According to DFT (r2SCAN), C4H5N3O5 (P-1) (under 3 GPa pressure) (remark: doubtful) has a mean electron mass of 4.17 electron masses.